Calculations on trigonal WSeS (space group P-3m1) (+1.2% strain applied along the [1-100] axis) with GFN1-xTB (tight binding) yield a hole mass (harmonic mean over directions) of 0.933 m_e, an energy relative to the unstrained cell of 1.474 meV/atom and a uniaxial stress, positive in tension of 2.169 GPa.
Calculations on tetragonal KMnSb (space group P4/nmm) with DFT (PBE) yield a calculated band gap of 0.80 eV.
With RPBE, we obtain for cubic VFeCoGe (space group F-43m) a density of states within about 0.2 eV of the Fermi level of 0.460 states/eV per atom, a mean Fermi velocity of 2.144 10⁵ m/s, a spin polarisation near the Fermi level of 81.58 % and a largest spin moment on one atom of 1.042 μB.
Calculations on a freestanding sheet of InCl3 (with the lattice vectors of InBr3) with DFT (PBEsol) yield an electron affinity of 4.66 eV.
Calculations on TaMo (space group Cmmm) (+2.4% shear strain between [100] and [010]) with PET-MAD-S 1.6 (machine-learned potential) yield a lowest optical phonon at the zone centre (negative if imaginary) of 143.1 cm⁻¹.
Calculations on rhombohedral GaBNSb (space group R3m) (under 3 GPa) with LAK yield a calculated band gap of 0.00 eV.
Calculations on cubic Li2PdIn (space group F-43m) with DFT (PBEsol) (remark: without LO-TO splitting) yield a top optical phonon of 382 cm⁻¹.
Calculations on rhombohedral TiRuO3 (space group R3c) (-1% strain applied along the [0001] axis) with r2SCAN meta-GGA yield an energy relative to the unstrained cell of 0.365 meV/atom and a uniaxial stress, positive in tension of -1.064 GPa.